{"formula": "hexagonal BN", "case": "Mg substituting for B paired with O substituting for N (Mg_B–O_N), at the measured lattice, charge 0, atom: B with 1 O at 1.41 Å and 2 N at 1.43 to 1.44 Å, 1.4 Å from the defect", "xc": "PBEsol ΔSCF on r2SCAN geometries", "remark": "such values missed their lab check, which had only other elements", "B 1s core-level shift (CLS) referenced to the ideal bulk crystal [eV]": 0.99}
{"formula": "hydroxylated m-ZrO2(-111) at a bridging OH coverage of 4.5 nm⁻²", "case": "B atom (in BCl2; bonded to 2 Cl, and to 2 O of the surface) of the adsorbed product of the step O-H* + BCl3 → O-BCl2* + HCl, surface concentration Γ = 0.75 nm⁻²", "xc": "r2SCAN ΔSCF on r2SCAN+rVV10 geometries", "remark": "not checked against measurements; the product may have lower forms", "B 1s chemical shift referenced to the boron atom bonded to 3 Cl in the free BCl3 molecule [eV]": -3.07, "initial-state component of the B 1s binding energy shift with respect to B coordinated by 3 Cl atoms in gaseous BCl3 [eV]": -1.83, "B 1s final-state shift (screening part only) vs. B bonded to 3 Cl in BCl3(g) [eV]": -1.24}
{"formula": "fluorinated monoclinic HfO2(001), with 7.6 bridging F per nm²", "case": "B atom (bonded to 3 F, and to O of the surface) of intact adsorbed BF3, coverage 0.95 per nm²", "xc": "r2SCAN ΔSCF on r2SCAN+rVV10 geometries", "remark": "not checked against measurements; one of several forms of this termination; the surface is metastable, as it has a lower form", "B 1s chemical shift referenced to the boron atom bonded to 3 F in the free BF3 molecule [eV]": -2.71, "initial-state component of the B 1s binding energy shift with respect to B coordinated by 3 F atoms in gaseous BF3 [eV]": -0.19, "B 1s final-state shift (screening part only) vs. B bonded to 3 F in BF3(g) [eV]": -2.52}
{"formula": "clean (111)-oriented Cu2O surface", "case": "B atom (in B2H6; bonded to 4 H, and to Cu of the surface) of reacted B2H6 (rearranged), surface concentration Γ = 0.81 nm⁻²", "xc": "HSE06 ΔSCF on r2SCAN+rVV10 geometries", "remark": "not checked against measurements; another termination may be more stable; the surface is metastable, as it has a lower form; includes a rearrangement of the slab; other products may be lower", "B 1s core-level shift (CLS) from the line of B with bonds to 4 H and to B in gas-phase B2H6 [eV]": -3.06}
{"formula": "4H-SiC", "case": "B substituting for C paired with P substituting for C (B_C–P_C), 4H polytype, charge 0, on the C site with 4 Si at 1.89 Å and the C site with 4 Si at 1.88 to 1.90 Å, atom: B with 4 Si at 1.89 to 1.91 Å, part of the defect", "xc": "HSE06 ΔSCF on r2SCAN geometries", "remark": "such values missed their lab check, which had only other elements", "B 1s XPS chemical shift vs. B on the Si site (q = -1) [eV]": -3.51}
{"formula": "MgO", "sg": "Fm-3m", "case": "B on Mg's site next to N on O's site, charge -2, atom: B with 1 N at 1.34 Å and 4 Mg at 2.50 to 2.51 Å, part of the defect", "xc": "r2SCAN ΔSCF", "remark": "such values missed their lab check, which had only other elements", "B 1s XPS chemical shift vs. B on the Mg site (q = +1) [eV]": -6.78, "initial-state contribution to the B 1s core-level shift relative to substitutional B on the Mg site in charge state +1 [eV]": -5.96, "final-state relaxation contribution to the B 1s BE shift (reference: B on the Mg sublattice at charge +1) [eV]": -0.82}
{"formula": "beta-Si3N4", "case": "B substituting for Si paired with Ti substituting for Si (B_Si–Ti_Si), charge -1, atom: B with 4 N at 1.56 to 1.67 Å, part of the defect", "xc": "r2SCAN ΔSCF", "remark": "such values missed their lab check, which had only other elements", "B 1s XPS chemical shift vs. B on the Si site (q = -1) [eV]": -0.01, "initial-state contribution to the B 1s core-level shift relative to substitutional B on the Si site in charge state -1 [eV]": 0.02, "final-state relaxation contribution to the B 1s BE shift (reference: B on the Si sublattice at charge -1) [eV]": -0.03}